Crystal & Space group & Case & Method & Result \\
\hline
Cu$_{2}$Mg$_{3}$ & #164 & - & HSEsol+SOC & theoretical energy gap 0.0 eV \\
Pt2Mo-type MoNi2 & Immm & - & OFR2 & density of states N(E) averaged over approximately E$_{F}$ ± 0.2 eV 0.704 states/eV per atom; average v$_{F}$ 3.857 10⁵ m/s \\
Al$_{3}$AsGaSb$_{3}$ & #38 & external pressure of 4 GPa & PBE0 & theoretical smallest direct gap 1.328 eV \\
Ag$_{3}$RbSeTe & #156 & - & LDA & bulk modulus 18 GPa \\